compound, space group, case, functional, density of states within about 0.2 eV of the Fermi level [states/eV per atom], mean Fermi velocity [10⁵ m/s], spin polarisation near the Fermi level [%], largest spin moment on one atom [μB]
half-Heusler IrMnSb, F-43m, -1.2% uniaxial strain along [001], revPBE, 0.475, 4.305, 45.92, 3.276